Calculated properties

Compound	Space group	Functional	Remark	Result
Mo2CoRu	I4/mmm	r2SCAN	-	Weiss constant θ 160 K; magnon bandwidth W 191 meV
Rb2Os3TaO12	R-3m	r2SCAN	With all its spins parallel, the crystal lies 36 meV per spin above this order in r2SCAN, which is far more than in the model. So its spins don't follow the model, and none of these values can be relied on	Weiss constant θ -44 K